Calculated properties

formula & symmetry & theory & real part ε_1 of the complex permittivity for 633 nm light & ε″(633 nm) \\
\hline
Mg7Ga & I4/mmm & r2SCAN meta-GGA & -31 & 12 \\
Ga₂PtNi & C2/m, monoclinic & r2SCAN meta-GGA & -2.8 & 17 \\